| crystal | case | functional | remark | ¹⁷O quadrupole coupling C_Q (eQV_zz/h) [MHz] |
|---|---|---|---|---|
| InGaZnO4 in the amorphous phase | O atom (bonded to 1 In and 2 Ga; 3.35 Å from the defect) at an O vacancy holding one H (charge +1; as H on metal; the missing O was bonded to 1 In, 1 Ga and 2 Zn; nearest metals Ga at 1.9 Å, In at 2.3 Å, Zn at 2.6 Å, Zn at 3.1 Å and In at 3.6 Å) | LAK on r2SCAN geometries | such values missed their lab check; a learned potential made the glass; includes a lasting rearrangement of the glass | 3.82 |